Simulation summary

Compound, Symmetry, Theory, Result
Ba2Pd3In, R-3m, r2SCAN, energy of formation -0.59 eV per atom
La2Pt2Ag3 intermetallic, No. 12, r2SCAN, interband ε2 (0.5 eV) 60; interband ε2 (0.75 eV) 40; interband ε2 (1 eV) 29; interband ε2 (1.25 eV) 22; interband ε2 (1.5 eV) 16; interband ε2 (2 eV) 14
Ti2Rh6B (titanium rhodium boride), No. 225, r2SCAN, elastic constant (C11) 396 GPa; elastic constant (C12) 179 GPa; elastic constant (C44) 130 GPa
Y2Ni3Si5 (yttrium nickel silicide), No. 72, r2SCAN, permittivity at 633 nm (ε1) 3.8; permittivity at 633 nm (ε2) 18
strontium sulfate (SrSO4), No. 62, r2SCAN, mean electron mass 0.50 electron masses
Zr3Ti2Co4 intermetallic, No. 12, r2SCAN, field gradient Vzz (Ti) 6.57 ×10²¹ V/m²; field gradient's asymmetry (Ti) 0.26; quadrupole coupling size (Ti) 39.2 MHz; highest NQR line (Ti) 8.35 MHz
C14H21NO3, P21, r2SCAN+rVV10, electron mass (along b) 4.9 m_e; electron mass (along a) 27 m_e
C28H20N2O4, No. 2, r2SCAN+rVV10, electron density of states mass 8.2 m_e; effective density of conduction states at 300 K 5.9e+20 per cm³; distance to the next conduction band 0.44 eV; hole mass 6.5 m_e; hole density of states mass 8.1 m_e; effective density of valence states at 300 K 5.8e+20 per cm³
Ca6N3I2Cl, No. 164, HSE06, calculated band gap 3.35 eV
Hf3Ir2Au3, P-62m, r2SCAN, plasma frequency 3.48 eV; rms Fermi velocity 4.27 ×10⁵ m/s; resistivity times mean free path 19.0 ×10⁻¹⁶ Ω m²; lowest plasma frequency 2.99 eV; highest plasma frequency 3.70 eV; resistivity times mean free path along best axis 16.9 ×10⁻¹⁶ Ω m²
La2Pt4SnSb3 (lanthanum platinum tin antimonide), No. 115, r2SCAN, colour CIELAB (L*) 76; colour CIELAB (a*) -3; colour CIELAB (b*) 6; colour CIELAB (C*) 6
Ca5Ta4O15 (calcium tantalum oxide), No. 164, r2SCAN, density 6.33 g/cm³
gadolinium tungstate (Gd2W3O12), No. 15, r2SCAN, bulk modulus 76 GPa
ordered Cd0.5Zn0.5SnSb2, No. 82, r2SCAN+rVV10, mean Bader basin volume (Cd) 26.1 Å³; mean Bader basin volume (Zn) 19.2 Å³; mean Bader basin volume (Sn) 30.6 Å³; mean Bader basin volume (Sb) 38.8 Å³
Mg3Rh3Zn intermetallic, No. 65, r2SCAN, nearest neighbours (Rh–Zn) 2.56 Å; nearest neighbours (Mg–Rh) 2.63 Å
AuScSnTe3, P21/m, r2SCAN+rVV10 shifted to the HSE06 gap, refractive index at 589 nm (along b) 4.99; refractive index at 589 nm (at 43° from c) 5.23; refractive index at 589 nm (at 26° from a) 5.91
Hf3Pt3Sb4 (hafnium platinum antimonide), No. 220, r2SCAN shifted to the HSE06 gap, direct absorption at 589 nm 47 per μm; efficiency of an ideal solar cell 0.5 μm thick by direct absorption 23.0 %
CsHg2InBr4 (cesium mercury indium bromide), No. 1, r2SCAN+rVV10, energy of formation -0.96 eV per atom
Pt3AgB (platinum silver boride), No. 12, r2SCAN, "electrons per atom (filled shells, Pt 5d) 8.9; band centre from the Fermi level (filled shells, Pt 5d) -3.47 eV; electrons per atom (filled shells, Ag 4d) 9.9; band centre from the Fermi level (filled shells, Ag 4d) -4.17 eV; electrons per atom (filled shells, B 2p) 2.5; band centre from the Fermi level (filled shells, B 2p) -5.46 eV"
C28H20Cl6N4, No. 2, r2SCAN+rVV10, mean electron mass 1.70 electron masses
Ca2Pt2Ga3Ge, Cm, r2SCAN, elastic constant (C46) 0.6 GPa
CdK2SbH, No. 11, r2SCAN+rVV10 shifted to the HSE06 gap, calculated onset above band gap 0.23 eV; onset of direct absorption at 10 per μm 2.43 eV; direct absorption at 589 nm 2.3 per μm; efficiency of an ideal solar cell 0.5 μm thick by direct absorption 24.3 %
Tl2Pb2O3, C2/c, r2SCAN, field gradient Vzz (Tl) 36.5 ×10²¹ V/m²; field gradient's asymmetry (Tl) 0.83; field gradient Vzz (Pb) -38.9 ×10²¹ V/m²; field gradient's asymmetry (Pb) 0.72
La3Cu2Zn2Si4, Immm, r2SCAN, mean Bader charge (La) 1.47 e; mean Bader charge (Cu) -0.30 e; mean Bader charge (Zn) -0.41 e; mean Bader charge (Si) -0.75 e
Hf2N2S, No. 164, r2SCAN, shear modulus 88.2 GPa; Young's modulus 227 GPa; Poisson ratio 0.29; density 9.73 g/cm³; hydrostatic bulk modulus 177 GPa; universal anisotropy index 0.49
Ca3Cu2In9 intermetallic, No. 71, r2SCAN, width of hyperbolic range 0.00 eV; mean interband ε2 from 800 to 2500 nm 47
Fe6CoAl intermetallic, No. 123, r2SCAN, volume 11.8 Å³ per atom
Ca2AlTiO6, C2/m, r2SCAN, nearest neighbours (Al–O) 1.87 Å; nearest neighbours (Ti–O) 1.93 Å; nearest neighbours (Ca–O) 2.39 Å
SrPd2Si2 (strontium palladium silicide), No. 139, r2SCAN, "electrons per atom (filled shells, Pd 4d) 9.3; band centre from the Fermi level (filled shells, Pd 4d) -3.75 eV; electrons per atom (filled shells, Si 3p) 3.1; band centre from the Fermi level (filled shells, Si 3p) -3.19 eV"
ordered Rb0.25K0.75TlBr2, No. 166, r2SCAN+rVV10 shifted to the HSE06 gap, onset of direct absorption at 1 per μm 4.27 eV; calculated onset above band gap 0.24 eV; onset of direct absorption at 10 per μm 4.89 eV; direct absorption at 589 nm 0.00 per μm; efficiency of an ideal solar cell 0.5 μm thick by direct absorption 0.0 %
C11H13BrO, No. 4, r2SCAN+rVV10 shifted to the HSE06 gap, onset of direct absorption at 1 per μm 5.03 eV; calculated onset above band gap 0.15 eV; onset of direct absorption at 10 per μm 5.16 eV; direct absorption at 589 nm 0.00 per μm; efficiency of an ideal solar cell 0.5 μm thick by direct absorption 0.0 %
Nb3Co4B7, Cmcm, r2SCAN, mean Bader charge (Nb) 1.54 e; mean Bader charge (Co) -0.07 e; mean Bader charge (B) -0.62 e